Calculated properties

compound & space group & case & theory & density of electronic states g(E) within roughly 0.4 eV on either side of the Fermi level [states/eV per atom] & near-EF spin polarization [%] & total spin moment ms of the cell [Bohr magnetons] & largest on-site spin moment [Bohr magnetons] \\
\hline
CrIr₃ & Pm3̄m, #221 & Ag replacing Cr (AgCr), 1/8 substitution & GGA-PBEsol & 0.816 & 22.90 & 5.608 & 1.650 \\